r²SCAN run on GeSb2Se4, sheet, -2% uniaxial strain in its plane, at right angles to a shortest lattice vector (remark: doubtful) finished: electron affinity = 4.56 eV
PBEsol run on ZrHf2S6, two-dimensional crystal, -0.75% biaxial strain in its plane finished: electron affinity = 5.31 eV
rev-vdW-DF2 run on GeSb2Se2Te2, two-dimensional crystal finished: electron affinity = 4.82 eV
PBE run on As2Se3, two-dimensional crystal, +1.6% uniaxial strain along a shortest lattice vector, other dimensions held finished: electron affinity = 3.33 eV
r²SCAN run on GaS, two-dimensional crystal, +0.5% uniaxial strain in its plane, at right angles to a shortest lattice vector finished: electron affinity = 3.74 eV
PBE run on In2Te3, two-dimensional crystal finished: electron affinity = 4.20 eV
PBEsol run on MgAu2SiS4, sheet finished: electron affinity = 3.48 eV
HSE06 run on GaTlSSe, two-dimensional crystal (remark: doubtful) finished: electron affinity = 5.29 eV
HSE06 run on ordered GaSe0.5S0.5, two-dimensional crystal (remark: doubtful) finished: electron affinity = 3.49 eV
PBE run on ZrSSe, sheet (remark: doubtful) finished: electron affinity = 5.33 eV
PBEsol run on ZrSn2S6, sheet finished: electron affinity = 5.78 eV
PBEsol run on PbO, sheet finished: electron affinity = 2.03 eV
r²SCAN run on AlBAs2, two-dimensional crystal finished: electron affinity = 3.48 eV
PBE run on SnSb2Te4, two-dimensional crystal, +0.75% biaxial strain in its plane finished: electron affinity = 4.40 eV
HSE06@PBE run on ordered MoS0.5Se1.5, two-dimensional crystal, +3% uniaxial strain along a shortest lattice vector, other dimensions held (remark: doubtful) finished: electron affinity = 3.47 eV
PBEsol run on InSe, two-dimensional crystal, +2.4% uniaxial strain in its plane, at right angles to a shortest lattice vector, other dimensions held finished: electron affinity = 4.68 eV
HSEsol run on ordered VS1.5Se0.5, two-dimensional crystal, +2% biaxial strain in its plane (remark: doubtful: this k-mesh is coarse for a metal) finished: electron affinity = 5.85 eV
optB88-vdW run on MoSeTe, sheet (remark: doubtful) finished: electron affinity = 3.40 eV
r²SCAN run on Sc2Te3, two-dimensional crystal finished: electron affinity = 4.76 eV
PBE run on As, sheet finished: electron affinity = 3.82 eV
PBEsol run on SnO, two-dimensional crystal finished: electron affinity = 2.52 eV
PBE run on MoO3, sheet, +0.75% biaxial strain in its plane finished: electron affinity = 6.72 eV
revPBE run on WTe2, sheet finished: electron affinity = 3.58 eV
LDA run on ordered MoS1.5Se0.5, two-dimensional crystal (remark: doubtful) finished: electron affinity = 4.09 eV
PBE run on Sn2SSe, sheet (remark: doubtful) finished: electron affinity = 3.43 eV
optB88-vdW run on GeBi2Te4, two-dimensional crystal, +1% biaxial strain in its plane (remark: doubtful) finished: electron affinity = 4.67 eV
HSEsol run on BiAgCl4, two-dimensional crystal finished: electron affinity = 4.39 eV
PBEsol run on SnSSe, two-dimensional crystal (remark: doubtful) finished: electron affinity = 5.10 eV
PBE run on GeSb2S4, sheet (remark: doubtful) finished: electron affinity = 5.01 eV
LDA run on MoSe2, two-dimensional crystal finished: electron affinity = 4.02 eV
r²SCAN run on GeSb2Te4, two-dimensional crystal (remark: doubtful) finished: electron affinity = 4.19 eV
PBEsol run on BiSbTe3, sheet, +1.5% biaxial strain in its plane finished: electron affinity = 4.63 eV